Simulation summary

Formula & System & Theory & Shortest titanium–hydrogen distance [Å] & Shortest titanium–fluorine distance [Å] \\
\hline
gaseous TiH2F2⁺ & doublet, rearranged, cation of: difluorodihydridotitanium & ωB97X-D3(BJ) & 2.092 & 1.726 \\